Simulation summary

We ran r2SCAN+rVV10 on the exposed (101) plane of ZrO₂ in the polar orthorhombic Pca21 structure (polar axis c, with water at a chemical potential of -1.5 eV from a free molecule's energy at 0 K, lowest termination found, mean of both sides, with H⁺ taken off on the polarization's positive face and H⁺ added on its negative one) (remark: not checked against measurements) and found that its water coverage is 5.4 H2O per nm².

When the (011) surface of antipolar orthorhombic (Pbca) HfO2 (long axis a, with water at a chemical potential of -1.0 eV from a free molecule's energy at 0 K, lowest termination found) is calculated with r2SCAN+rVV10 (remark: not checked against measurements), the water coverage is 4.1 H2O per nm².

When the (100) surface of brookite (Pbca) TiO2 (long axis a, with water at a chemical potential of -1.0 eV from a free molecule's energy at 0 K, lowest termination found) is calculated with r2SCAN+rVV10 (remark: not checked against measurements), the water coverage is 3.6 H2O per nm².

When the (210) surface of rock salt (Fm-3m) MgO (with water at a chemical potential of -1.5 eV from a free molecule's energy at 0 K, lowest termination found) is calculated with r2SCAN+rVV10 (remark: not checked against measurements), the water coverage is 5.1 H2O per nm².